First-principles data

- Ag7 F31 Zr6 (space group R-3), -1% uniaxial strain along [11-20]: hybrid DFT (HSE06) computed smallest direct gap 4.900 eV, energy relative to the unstrained structure 0.328 meV/atom, uniaxial tensile stress (negative in compression) -0.835 GPa
- Ca3 Cu2 O5 (space group Immm): TM computed energy gap 0.0 eV
- Ag7 Cu1 (space group C2/m): DFT-PBEsol formation enthalpy 0.0 eV per atom
- zinc silicate phase II: DFT-PBEsol computed energy gap 2.7 eV [measured: Zn2SiO4 (willemite, R-3): band gap 5.4 eV]
- Al1 As1 In1 P1 (space group Pmm2), -1.5% uniaxial strain along [001]: GW (G0W0@LDA) computed smallest direct gap 1.562 eV
- La2 Mg4 Nd1 Pd4 (space group Immm): DFT-PBEsol (remark: doubtful: the run may have ended in a false, metastable or unconverged electronic or spin state) density of states N(E) averaged over approximately EF ± 0.4 eV 1.378 states/eV per atom, spin polarisation of the electronic states near the Fermi level 59.11 %
- C10H6Tl2F4N4 (space group C2/m), at 3 GPa: PBEsol+D3(BJ) (remark: doubtful) directional harmonic mean hole mass ⟨1/mh*⟩⁻¹ 2.049 m0
- Au5 Cu3 (space group I4mm), at 2 GPa: HSE03 V/N 15 Å^3/atom
- Mg2 Pb3 Se5 (space group R-3m): MACE-MPA-0 (machine-learned potential) formation enthalpy -0.8 eV per atom
- Bi1 K2 O6 Ru1 (space group Fm-3m): DFT (r2SCAN) density of states N(E) averaged over approximately EF ± 0.2 eV 0.515 states/eV per atom, spin polarisation of the electronic states near the Fermi level 86.61 %, G_VRH 52.96 GPa, Young's modulus (Voigt–Reuss–Hill average) 120.7 GPa, elastic modulus C11 189.6 GPa, elastic modulus C12 -11.12 GPa
- VO (space group R-3m), started as C2/m: N12 density of states N(E) averaged over approximately EF ± 0.4 eV 0.708 states/eV per atom, relative energy vs. the R-3m polymorph 1.37 meV/atom
- SrCaTe4 (space group P4/nbm): PET-OMat-S (machine-learned potential) G_VRH 19.88 GPa, Young's modulus (Voigt–Reuss–Hill average) 49.97 GPa, elastic modulus C11 59.32 GPa, elastic modulus C12 38.02 GPa, elastic modulus C13 16.92 GPa, elastic modulus C33 51.88 GPa
- LaHfAgN (space group Cmcm): SevenNet-l3i5 (machine-learned potential) lowest optical phonon frequency at Γ (imaginary shown as negative) 36.80 1/cm
- SrNb2O6 (space group P-31m), -0.8% biaxial strain in the (0001) plane: HSE06+BSE exciton binding energy (lowest direct state) 0.986 eV, lowest dipole-allowed exciton energy 4.477 eV, n at 589 nm including e–h interaction 2.199
- Co1 Fe5 Pt1 (space group R3m): EAM (force field) K0 137 GPa
- InAlPSb (space group Pmc21): PET-OMAD-S (machine-learned potential) lowest optical phonon frequency at Γ (imaginary shown as negative) 33.88 1/cm